Simulation summary

Q: What does hybrid DFT (HSE06) give for Co(Mg) (q = 0) in MgCoNi2C (P4/mmm, no. 123) (vs. pure elements, 30 atoms/cell) (remark: doubtful: it includes the strain energy of another functional's geometry)?
A: The ΔEf is -2.92 eV.

Task: estimate the DFT (r2SCAN) result for a (110)-oriented WPt3Cu2 surface (P4/mmm, no. 123) (t_film = 3.9 Å).
Answer: work function 5.10 eV

Q: What does DSH give for Va(P) (q = 0) in SiP (P-3m1, no. 164) (36 atoms per supercell) (remark: doubtful)?
A: The net magnetic moment of the simulation cell (spin only) is 0.250 μB and the largest on-site spin moment is 0.012 μB.

Task: estimate the hybrid DFT (HSE06) result for a (100)-oriented Sc4SiTe3 surface (I4/mmm, no. 139) (t_film = 11.4 Å).
Answer: DOS within ~0.2 eV of EF 0.367 states/eV per atom

Task: estimate the DFT (PBEsol) result for a neutral Mo vacancy (next to 4 Mo and 4 W) in W2Mo5 (I4/mmm) (35-atom cell).
Answer: DOS within ~0.4 eV of EF 0.593 states/eV per atom

Q: What does DFT (r2SCAN) give for Si(Ge) (9-fold site) in Ca5Ge3H (Fmmm, no. 69) (1-in-12 replacement)?
A: The substitution energy is 0.41 eV.

Task: estimate the DFT (PBEsol) result for Va(Ge) (q = 0) in SrAu3Ge (C2/m, no. 12) (vs. pure elements, 30 atoms/cell).
Answer: ΔEf 1.55 eV

Q: What does hybrid DFT (HSE06) give for the (100) surface of MgC2 (P42/mnm) (11.8 Å film)?
A: The EA is 3.77 eV.

Task: estimate the DFT (LDA) result for Va(Sc) (q = 0) in Heusler ScNi2Ga (vs. pure elements, 32 atoms/cell) (remark: doubtful: it includes the strain energy of another functional's geometry).
Answer: ΔEf 3.64 eV

Q: What does DFT (r2SCAN) give for V5CrC4 (Cm, no. 8)?
A: The DOS within ~0.4 eV of EF is 0.555 states/eV per atom and the energy relative to the composition-weighted average of Cr3C2 and V3C2 in their Cmcm forms is 4.002 meV/atom.

Q: What does hybrid DFT (HSE06) give for Ni(Pt) in Ir2Pt (Cmcm, no. 63) (1-in-12 replacement)?
A: The DOS within ~0.4 eV of EF is 0.844 states/eV per atom.

Q: What does HSE12 give for a (0001)-oriented MgMn2F6 surface (R-3, no. 148) (t_film = 10.1 Å)?
A: The largest on-site spin moment is 4.483 μB.